formula, symmetry, case, functional, remark, result
Ge(100)-2×1 with the dangling bond of every dimer atom saturated by one Br, -, "etch step (*Ge)2GeBr2 + HCl(g) → (*Ge)GeBr2Cl + *GeH (HCl breaking the Ge-Ge back bond; once the site has reacted with 1 Br2), in-plane cell area of 1.28 nm²", r2SCAN+rVV10, includes the strain of a crowded layer; one ligand starts as a bridge to another atom, ΔZPE for reactant adsorption 0.02 eV
bare (101) surface of anatase TiO2, -, "reaction MeOH → OMe* + H* (dissociative adsorption), simulation cell of area 1.16 nm²", r2SCAN+rVV10, this method missed its lab check on barriers, E(TS) − E(adsorbed reactants) 0.65 eV; E(TS) − E(separated reactants) -0.52 eV; energy barrier in the reverse direction 0.40 eV
CdSe, "F-43m, no. 216", decohesion between adjacent (110) planes, DFT (r2SCAN), this method missed its lab check; leaves out plastic flow and lattice trapping, "Griffith K_Ic for the least tough crack-front direction 0.178 MPa m^0.5; ideally brittle (Griffith) mode I toughness, maximised over crack front orientation 0.197 MPa m^0.5"
"thermal ALD of NbSi2 on Si-terminated NbSi2(10-12) from NbCp(CO)4, then SiH3N(CH3)2", -, "doses: 10 Pa for 2 s then 100 Pa for 10 s, with 5 s purges", a mean-field microkinetic model on optB88-vdW//rev-vdW-DF2 (worse than guessing on published processes), "this model missed its lab check; the model has no sink for the precursor's carbon, so any that stays limits growth; saturation is unsure, as dense layers rebuild the surface; no growth of NbSi2, with solid Si3N4 favoured; that may be false, as this functional puts deposition too far uphill", net Nb atom uptake per ALD cycle at 100 °C 0.00 atoms/nm²; net Si atom uptake per ALD cycle at 100 °C 0.00 atoms/nm²
"(001) facet of monoclinic-phase HfO2, fluorinated to 7.6 bridging F per nm²", -, "F atom (bonded to C; one of 3 alike) of intact adsorbed CF4, coverage = 0.95/nm2", r2SCAN ΔSCF on r2SCAN+rVV10 geometries, "its lab check passed, but had no case like this; one of several forms of this termination; the surface is metastable, as it has a lower form", "F 1s core-level binding energy (CLBE, from the surface's pre-adsorption vacuum level, aligned to one measured peak) 695.14 eV"
bare wurtzite ZnO(10-10), -, "surface O atom (bonded to 3 Zn, and to Zr of the adsorbate; 0.3 Å above the adsorbate-free surface's top heavy atom) beside the adsorbed product of the step Zr(NMe2)4 → Zr(NMe2)3* + NMe2*, coverage 0.75 per nm²", PBEsol ΔSCF on r2SCAN+rVV10 geometries, "its lab check passed, but had no case like this; the product may have lower forms", "O 1s core-level binding energy (CLBE, from the surface's pre-adsorption vacuum level, aligned to one measured peak) 535.81 eV; O 1s relative binding energy (substrate line set to zero) 0.20 eV"
4H-SiC, P63mc, "S on C's site next to interstitial C, on the quasi-cubic site of C, net spin 1 μB at charge +3 and 0 μB at charge +2, in a metastable form at charge +2", hybrid DFT (HSE06), the pair isn't bound at some charges, mass-weighted structural difference ΔQ = (Σ mi ΔR_i²)^½ between charge states +3 and +2 2.11 amu^½ Å; maximum atomic displacement between charge states +3 and +2 0.46 Å
"In-Ga-Zn oxide (amorphous, 1:3:6 metal atomic ratio)", -, "O atom (neighbours Zn at 2.04 Å (which has 5 O), Zn at 2.07 Å (4 O), In at 2.08 Å (5 O), Zn at 2.15 Å (4 O); 2.41 Å from the defect) at an O vacancy (charge +2; the missing O was bonded to 1 In and 3 Zn; nearest metals Zn at 2.2 Å, Zn at 2.2 Å, Zn at 2.3 Å, In at 2.4 Å and Zn at 3.0 Å)", LAK with a full core hole on r2SCAN geometries, such values missed their lab check; a learned potential made the glass; includes a lasting rearrangement of the glass, shift in the O K-edge absorption threshold with respect to the same atom without the defect -0.11 eV; O K-edge NEXAFS centroid shift referenced to the same atom without the defect 0.24 eV
gaseous NHBr2, -, name: dibromoamine, binary-encounter-Bethe (BEB) theory on G0W0 levels//ωB97X-D3(BJ), not checked against measurements, electron energy at the ionization cross section maximum 66 eV
gas-phase abstraction Rh(C2H4)2(acac) + NH2 → Rh(CH3C(O)CHC(CH2)O)(C2H4)2 + NH3, -, acac: acetylacetonate, PW6B95-D3(BJ)//ωB97X-D3(BJ), the same calculation in ωB97M-V missed its lab check on activation energies, enthalpy of the doublet transition state relative to the separated reactants at 298 K 18.3 kJ mol⁻¹
(111)-oriented polar orthorhombic Hf0.5Zr0.5O2 (space group Pca2_1) between short-circuited (0001)-oriented ruthenium electrodes, -, "film 6 cation planes thick, ordered alloying, hcp Ru at the film's in-plane lattice constant, sharp monodomain, cubic fluorite reference for P, Pt monolayer substituting the top electrode's film-side first plane, polarization pointing from the top interface toward the bottom", TASK on r2SCAN+rVV10 geometries, not checked against measurements, shift of the top interface's electron barrier from the unmodified interface's 0.60 eV
Si2N2O on (001) silicon, -, O atom (bonded to 2 Si at 1.60 to 1.62 Å with an angle of 116°; 2.6 Å from the defect's centre; 4.1 Å into the amorphous Si2N2O from the other interface) at a Si dangling bond (backed by two N and one O) with added OH (charge 0; 3.9 Å into the amorphous Si2N2O from the interface) in a stack, PBEsol ΔSCF on HSE06 geometries, atoms' shifts narrowly missed their lab check; one small model of the interface, "change in the same atom's O 1s binding energy on introducing the defect 0.40 eV; O 1s core-level shift in the initial-state approximation, with respect to the same atom in the absence of the defect 0.41 eV; ΔEB^final(O 1s), screening term only, vs. the same atom without the defect -0.01 eV"
sulfur diffusion along the coincidence-site-lattice interface between iridium (111) and nitrogen-terminated TiN(111), -, "16:13 heterointerface supercell, azimuthal angle 13.9°, misfit strain of 0.8% and 0.8% accommodated in TiN", RPBE, the same calculation in r2SCAN missed its lab check; an idealized interface, "ΔE_seg (reference: most stable solute site in bulk Ir, negative = segregation favored) -2.26 eV"
CuAu-ordered GaAlAs2, P-4m2, "Ir on Ga's site, an ordered alloy", r2SCAN with HSE06 band edges, -, "zero-phonon line (ZPL) for hole capture at q = -1 1.08 eV; Franck–Condon shift for hole capture at charge -1 0.13 eV; average phonon energy for hole capture in charge state -1 29 meV; lower bound to the Huang-Rhys S factor for hole capture at a centre in charge state -1 4.4; crossing-point barrier for nonradiative multiphonon hole capture by the center in charge state -1 1.76 eV; spectral width of the emission at T = 300 K (h⁺ capture, initial q = -1) 0.20 eV"
wurtzite AlN, "P63mc, no. 186", "Hf-Ca pair (Hf_Al–Ca_Al), charge +1, spin 1/2, about C1 symmetry, nucleus: N with 4 Al at 1.85 to 1.90 Å, 2.76 Å from the atom with the most spin", r2SCAN on HSE06 geometries, -, ¹⁴N nuclear quadrupole coupling constant -0.10 MHz; spin-up minus spin-down electron count in the atom's Voronoi cell 0.072 electrons
the reaction Hf(N(CH3)2)(NH2)(Cp)* → Hf(NH2)(Cp)* + N(CH3)2* on Hf/N-terminated HfN(100), -, -, rev-vdW-DF2, this method missed its lab check, "intrinsic activation energy of the surface step, from the adsorbed reactant 1.11 eV"
cristobalite-like GeSe2, I-42d, Ir on Ge's site, r2SCAN+rVV10, -, "Q_Bader(Ir), q = +1 0.22 e; Q_Bader(Ir), q = 0 0.21 e; Q_Bader(Ir), q = -1 0.23 e; Q_Bader(Ir), q = -2 0.23 e; Q_Bader(Ir), q = -3 0.20 e"
intermediate of the gas-phase ligand exchange Sc(Me-amd)Cp2 + AlCl3 → Sc(Me-amd)CpCl + AlCpCl2, -, "singlet, with both the old and the new bonds; Me-amd: N,N'-dimethylacetamidinate", ωB97X-D3(BJ), -, distance between the Sc and C atoms whose bond is broken in the reaction 2.54 Å; Mayer bond order of the Sc–C bond broken in the reaction 0.49; distance between the Al and Cl atoms whose bond is broken in the reaction 2.20 Å; Mayer bond order of the Al–Cl bond broken in the reaction 0.77; distance between the Sc and Cl atoms that become bonded in the reaction 2.57 Å; Mayer bond index of the Sc-Cl bond that the reaction creates 0.53
interstitial Ag in Si-rich a-SiN:H (13 at.% H), -, Fermi level at the middle of the band gap, DFT (r2SCAN), not checked against measurements; the glass is a bond-switching model; no lower charge was tried, lowest-energy charge state -1 e
GaAlAs2 (space group P-4m2) in which O replaces 1.56% of the As atoms (3.4×10²⁰ cm⁻³), -, "ordered alloy, periodic array of neutral dopants, at the undoped r2SCAN lattice, site symmetry mm2, no spin-orbit coupling", TASK on r2SCAN geometries, "not checked against measurements; another form is close in energy, and other methods may prefer it", "doping-induced shift of the lowest majority-spin CBM sublevel -0.397 eV; fraction of the majority-spin conduction-band-edge spectral weight in the lowest of its split levels 8 %; doping-induced conduction band edge shift ΔEc for the second split level from the bottom (majority spin) 0.082 eV; spectral weight of level 2 (second-lowest in energy) of the split conduction band edge, majority spin 77 %"
sapphire (Al2O3), -, "H-Ga pair (H_i–Ga_Al), total spin moment of 0 μB in the +1 charge state and 1 μB in the 0 charge state, with a metastable structure in the +1 charge state", DFT (r2SCAN), one charge is never the lowest (negative U), mass-weighted structural difference ΔQ = (Σ mi ΔR_i²)^½ between charge states +1 and 0 2.22 amu^½ Å; maximum atomic displacement between charge states +1 and 0 1.03 Å
reaction 2 Ni(acac)2(g) + 7 Al(C2H5)3(g) → Ni2Al3(s) + 4 Al(C2H5)2(acac)(g) + 13 C2H4(g) + 13/2 H2(g), -, acac: acetylacetonate, ωB97M-V with measured sublimation enthalpies and rev-vdW-DF2's formation energy of the solid, this method missed its lab check, ΔrH(298 K) -2.17 eV
α-cristobalite SiO2(101) with a single-silanol density of 4.9 nm⁻², -, "reaction Y-O-H* + InMe3 → Y-O-InMe2* + CH4 (next cycle's ligand exchange; following O-H* + YCp3 → O-Y(C5H5)2* + CpH and then O-Y(C5H5)2* + H2O → O-Y(C5H5)(OH)* + CpH and then O-Y(C5H5)(OH)* + H2O → O-Y(OH)2* + CpH; the grafted Y is bonded to three O and one OH of the surface), simulation cell of area 1.63 nm²", r2SCAN+rVV10, "a surface group had already gained or lost an atom, unlike in the equation; the reference surface relaxed to a lower form; the starting fragment isn't quite the equation's", saddle-point distance R(H···C) of the bond formed in the reaction 1.42 Å; saddle-point distance R(In···O) of the bond formed in the reaction 2.22 Å; saddle-point distance R(O···H) of the bond broken in the reaction 1.23 Å; saddle-point distance R(In···C) of the bond broken in the reaction 2.47 Å; lower limit for the imaginary reaction-coordinate frequency of the activated complex 1310 cm^-1
Mn substituting for Ni at the Σ7 (321)[-111] symmetric tilt grain boundary in CsCl-type NiAl, -, "solute on the Ni site 0.5 Å away from the interface plane, boundary area of 0.92 nm² per solute atom", DFT (r2SCAN), not checked against measurements, "segregation energy E_seg (zero: solute substituting in bulk NiAl, negative: bound) -0.34 eV"